{"formula": "rock-salt HfC", "sg": "Fm-3m", "case": "-3% biaxial strain in the (110) plane", "xc": "r²SCAN", "calculated band gap [eV]": 0.00}